cubic lanthanum oxide, S_O defect / HSE06 hybrid DFT / shortest S–O bond length, q = +6: 1.52 Å / magnitude of the S displacement from its lattice site for defect charge +6: 2.61 Å / shortest S–O bond length, q = +2: 1.70 Å / magnitude of the S displacement from its lattice site for defect charge +2: 1.79 Å / shortest S–La bond length, q = 0: 2.67 Å / magnitude of the S displacement from its lattice site for defect charge 0: 0.46 Å
α-quartz silica, S_O defect / r2SCAN meta-GGA / shortest S–O bond length, q = +2: 1.79 Å / magnitude of the S displacement from its lattice site for defect charge +2: 1.03 Å